Calculated properties

## amorphous InGaZnO4 of low density (4.75 g/cm³), O atom (of a hydroxyl; neighbours Ga at 1.96 Å (which has 4 O), In at 2.20 Å (6 O), In at 2.49 Å (6 O); H at 0.982 Å; 0.98 Å from the defect) at interstitial H (charge +1; as a hydroxyl; nearest metals Zn at 2.4 Å, Ga at 2.5 Å, Ga at 2.6 Å, In at 2.8 Å and In at 3.0 Å)
r²SCAN with half a core hole results
remark: such values missed their lab check; a learned potential made the glass; includes a lasting rearrangement of the glass
shift of the onset of the O K-edge absorption (relative to the same atom without the defect): 2.01 eV
shift of the centroid of the O K-edge absorption (relative to the same atom without the defect): 1.69 eV